Computed values

With r2SCAN meta-GGA, we obtain for a Zn atom (neighbours O at 1.90, 1.95 and 1.99 Å; nearest metal Zn at 2.82 Å; 2.63 Å from the defect) at interstitial H (charge +1; as a hydroxyl; nearest metals Zn at 2.4 Å, Zn at 2.5 Å, Zn at 2.6 Å, Zn at 2.6 Å and Ga at 2.8 Å) in amorphous gallium-zinc oxide (1:5 Ga:Zn) (remark: such values missed their lab check; a learned potential made the glass) a C_Q (e²qQ/h) of ⁶⁷Zn of 42.0 MHz and an electric field gradient asymmetry parameter of 0.43.
Calculations on a Zn atom (neighbours O at 1.87, 1.96, 2.05 and 2.07 Å; nearest metal Ga at 2.89 Å; 2.5 Å from the defect) at interstitial H (charge +1; as a hydroxyl; nearest metals Zn at 2.5 Å, Zn at 2.5 Å, Zn at 2.5 Å, Zn at 2.8 Å and Zn at 2.8 Å) in amorphous gallium-zinc oxide (1:2 Ga:Zn) with LAK on r2SCAN geometries (remark: such values missed their lab check; a learned potential made the glass) yield a C_Q (e²qQ/h) of ⁶⁷Zn of -28.9 MHz and an electric field gradient asymmetry parameter of 0.04.
Calculations on a Zn atom (bonded to 5 O; 3.73 Å from the defect) at an O vacancy holding two H (charge 0; as two H on metals; the missing O was bonded to 2 Ga and 1 Zn; nearest metals Ga at 1.8 Å, Zn at 2.0 Å, Zn at 3.0 Å, Zn at 3.1 Å and Ga at 3.2 Å) in amorphous gallium-zinc oxide (1:1 Ga:Zn) with r2SCAN meta-GGA (remark: such values missed their lab check; a learned potential made the glass; includes a lasting rearrangement of the glass; the sign means little, as η is near 1) yield a C_Q (e²qQ/h) of ⁶⁷Zn of 16.4 MHz and an electric field gradient asymmetry parameter of 0.94.
Calculations on a Zn atom (bonded to 3 O; to 4 O without the defect; 2.30 Å from the defect) at an O vacancy (charge +2; the missing O was bonded to 1 In and 4 Zn; nearest metals Zn at 2.0 Å, Zn at 2.1 Å, Zn at 2.3 Å, In at 2.4 Å and Zn at 3.0 Å) in amorphous indium-zinc oxide (1:3 In:Zn) with r2SCAN meta-GGA (remark: such values missed their lab check; a learned potential made the glass; includes a lasting rearrangement of the glass) yield a C_Q (e²qQ/h) of ⁶⁷Zn of 49.7 MHz and an electric field gradient asymmetry parameter of 0.42.